Simulation summary

- short-circuited Mo(110)/wurtzite Al0.67Sc0.33N(0001)/Mo(110) capacitor, 8 cation planes thick, ordered alloy with zigzag chains of the rarer cation, bcc Mo strained to fit the film, abrupt single-domain model, with 1/3 N removed for each outermost cation at its top interface, polarized away from the top interface: r²SCAN+rVV10 (remark: not checked against measurements; includes any change in the interface's reconstruction) energy change from the stoichiometric interface (relative to N2 at 0 K, uncorrected) 2.32 eV per N removed
- gas-phase silylation TS for NbBr5 + SiHCl3 → Nb(SiCl3)Br4 + HBr, on the singlet potential energy surface: ωB97X-D3(BJ) magnitude of the imaginary vibrational frequency 118 1/cm, r(Nb–Cl) for the extra bond linking the two reactants 3.09 angstrom, Mayer bond order of the additional Nb–Cl bond between the two reactants 0.23, overall charge on the first reactant's atoms by Hirshfeld (stockholder) partitioning 0.01 e